## C3H12BN (space group P21/c)
r2SCAN+rVV10 results
CBM effective mass: 2.00 mₑ

## PuPbNa2F8 (space group Pmmm)
hybrid DFT (HSE06) results
theoretical minimum vertical gap between the valence and conduction bands: 2.13 eV